At the HSE06 hybrid DFT level, Cd6S5Se (space group R3) shows a cell parameter a of 7.273 Å and a lattice parameter c of 20.48 Å.

According to r2SCAN meta-GGA, In₂Ga₅As₂Sb₅ (space group #1) has a cell parameter a of 4.325 Å, a b-axis length of 9.659 Å and a lattice parameter c of 10.62 Å.

According to HSE06 hybrid DFT, ordered Sc₀.₂Al₀.₈N (space group #71) has a cell parameter a of 2.909 Å, a b-axis length of 4.193 Å, a lattice parameter c of 14.58 Å, a crystallographic density Dx of 4.161 g/cm³, a mean nearest-neighbor separation of 2.022 Å and an average distance from Sc to its 6 nearest neighbors of 2.139 Å.

At the r2SCAN meta-GGA level, the Al_{Zn} defect in Y₂Rh₂Zn (space group #71) (16.7% Al) shows a cell parameter a of 4.098 Å, a b-axis length of 5.863 Å, a lattice parameter c of 8.260 Å, an avg. dopant–NN distance (4 neighbors) of 2.512 Å and a relative variation of the volume per atom of 0.293 %.